Crystal	System	Theory	Remark	log10 of the rate constant (s⁻¹) for reaction from the adsorbed state at 100 °C	log10 of the rate constant (s⁻¹) for reaction from the adsorbed state at 200 °C	log10 of the rate constant (s⁻¹) for reaction from the adsorbed state at 300 °C	log10 of the rate constant (s⁻¹) for reaction from the adsorbed state at 400 °C
(101)-oriented alpha-cristobalite SiO2 with a silanol number of 4.9 OH/nm2 (all single silanols)	reaction La-O-H* + Zr(NMe2)4 → La-O-Zr(NMe2)3* + HNMe2 (next cycle's ligand exchange; following O-H* + LaCp3 → O-La(C5H5)2* + CpH and then O-La(C5H5)2* + H2O → O-La(C5H5)(OH)* + CpH and then O-La(C5H5)(OH)* + H2O → O-La(OH)2* + CpH; the grafted La is bonded to two O and two OH of the surface), 1.63 nm² surface cell	transition-state theory on rev-vdW-DF2//r2SCAN+rVV10	r2SCAN+rVV10 missed its lab check on barriers; a barrierless path may exist; a lower path may exist; other bonds change too; the starting surface has a lower form	1.9	4.1	5.5	6.4